Simulation summary

Task: estimate the DFT (r2SCAN) result for CsKPdH₂ [I4mm] (on the lattice of RbKPdH2).
Answer: calculated Eg 1.43 eV